Calculated properties

crystal  space group  method  average formation energy E_f for a vacancy set [eV]
orthorhombic Sc2Pt5Al  Pbam  r2SCAN meta-GGA  0.68
orthorhombic Th3Ir4Si4  Immm  r2SCAN meta-GGA  1.95
monoclinic LaPtAuSn2  P2_1/m  r2SCAN meta-GGA  1.27
Ti2Si  I4/mcm  GGA-PBEsol  3.23
orthorhombic ordered Hf0.25Zr0.75FeGe0.5Si0.5  Pmm2  r2SCAN meta-GGA  2.39
trigonal Co2Ni7  P-31m  r2SCAN meta-GGA  1.58
cubic Nb8RuRh7Ge8  F-43m  r2SCAN meta-GGA  2.33
rhombohedral CeThSb2  R-3m  r2SCAN meta-GGA  2.30
orthorhombic ordered Hf0.5Zr0.5Ni  Amm2  r2SCAN meta-GGA  2.26
cubic Nb2FeAl3  P4_332  r2SCAN meta-GGA  2.47
tetragonal Ti6Ru3ZnAl2  I4/mmm  r2SCAN meta-GGA  0.58
Ni13Si3  Im-3m  r2SCAN meta-GGA  1.22
orthorhombic ordered SrGe0.5Si0.5  Amm2  r2SCAN+rVV10  1.38
monoclinic Ti6InGa2  C2/m  r2SCAN meta-GGA  0.97
orthorhombic HoNiSi2  Immm  r2SCAN meta-GGA  1.41
Nb2Si  P6222  r2SCAN meta-GGA  2.84
Hf2MoAl3  R-3m  r2SCAN meta-GGA  2.49
rhombohedral ordered SrGa0.5Al0.5  R3m  r2SCAN meta-GGA  1.76
orthorhombic WMnIr2  Pmma  r2SCAN meta-GGA  2.27
tetragonal W5Si3  -  r2SCAN meta-GGA  0.73
tetragonal Zr4MoGe3  I4/mcm  r2SCAN meta-GGA  2.06
triclinic Ba4PdPt3Si4  P1  r2SCAN meta-GGA  1.81
orthorhombic Mn3Pd  Pmmm  r2SCAN meta-GGA  1.60
orthorhombic Zr5Al13Ge2  Immm  r2SCAN meta-GGA  1.94
hexagonal Ti2Mn3Co  P6_3/mmc  r2SCAN meta-GGA  2.15
hexagonal ordered ZrGa0.5Al1.5  P6_3/mmc  r2SCAN meta-GGA  1.74
orthorhombic Sm2RhSi  Amm2  r2SCAN meta-GGA  1.89
rhombohedral Zr2VAl3  R-3m  GGA-PBEsol  2.44
rhombohedral Fe6Ga  R-3m  r2SCAN meta-GGA  1.39
trigonal TiMnAl  P3m1  r2SCAN meta-GGA  1.03
tetragonal Ni8Si  I4/mmm  r2SCAN meta-GGA  1.36
orthorhombic CaTh2Sb3  Immm  r2SCAN meta-GGA  2.32